DFT results

DFT-r2SCAN predicts that PbAl₂O₄ [Ama2] has a magnetic moment per atom of 0.00 Bohr magnetons per atom.